We ran DFT-r2SCAN on cubic Rh2As (#225) and found that its position of the reflectivity dip is 440 nm and its reflectance at the local minimum of the reflection spectrum is 38 %.
When orthorhombic GaAuLa4O (#63) is calculated with DFT-r2SCAN, the position of the reflectivity dip is 540 nm and the reflectance at the local minimum of the reflection spectrum is 50 %.